Simulation summary

Within PBEsol+U, rhombohedral MnH₁₂TeO₉ in R3 (at 3 GPa) is found to have a magnetic moment of 0.2 μB/atom. Within HLE17, MgCdCoAs<sub>2</sub>O<sub>8</sub> in P1 (+1.6% biaxial strain in the (001) plane) is found to have a magnetic moment of 0.2 μB/atom. Within GGA-PBEsol, GdAg<sub>2</sub>In in P4/mmm (P4/mmm order with 67% unlike pairs) is found to have a magnetic moment of 1.8 μB/atom. Sr<sub>3</sub>CdV<sub>4</sub>O<sub>12</sub> in P4/mmm was studied in r²SCAN, where its magnetic moment equals 0.0 μB/atom.